Computed values

With evGW0, we obtain for tetragonal Si2H2S3 (P-421c) a calculated electronic band gap of 5.53 eV.

Calculations on trigonal In2Sc4O9 (P-3) with DFT-r2SCAN yield a calculated electronic band gap of 3.59 eV.

With DFT-HSE06, we obtain for orthorhombic Zr2Ca3O7 (Cmcm) a calculated electronic band gap of 5.04 eV.

Calculations on NaSCN (Pnma) with DD-RSH-CAM yield a calculated electronic band gap of 7.29 eV.